First-principles data

At the hybrid DFT (HSE06) level, monoclinic Cd3Zn2STe4 (space group Cm) (pressure: 2 GPa) shows a computed bandgap energy of 1.71 eV. According to PBE0, monoclinic Li2YScTe4 (space group P2/m) has a computed bandgap energy of 1.92 eV. At the DFT (r2SCAN) level, cubic Pd7Pb (space group Fm-3m) (pressure: 2 GPa) shows a computed bandgap energy of 0.00 eV. According to HSE06+D3, monoclinic C2H6Cd (space group P21/c) has a computed bandgap energy of 4.86 eV. At the DFT (r2SCAN) level, rutile hafnium oxide shows a computed bandgap energy of 4.53 eV. When HfO2 (phase not stated) is measured, the band gap is 5.65 eV (300 K). According to rVV10, C16H6N4O4 (space group P21) (at 1.5 GPa) has a computed bandgap energy of 1.20 eV. According to LAK, tetragonal Pb2ZnSnTe4 (space group P4/mmm) has a computed bandgap energy of 0.00 eV. According to hybrid DFT (HSE06), orthorhombic MgCdZnHgTe4 (space group Pmm2) (uniaxially strained by +2% along [010]) has a computed bandgap energy of 1.45 eV.